crystal  case  functional  remark  (0/-2) thermodynamic transition level below the conduction band edge [eV]  (0/-2) thermodynamic transition level above the valence band edge [eV]
low-density amorphous InGaZnO4 (mass density 4.75 g/cm³) containing an O_i defect  at a site where it rests at charge 0 as a peroxide ion, with O bonded to Ga at 1.90 Å, In at 2.28 Å, and O bonded to Zn at 2.15 Å, In at 2.25 Å, In at 2.26 Å  DD-PBE0  a learned potential made the glass; not checked against measurements, and a related check on crystals missed; one site in one model; includes a lasting rearrangement of the glass  1.71  2.43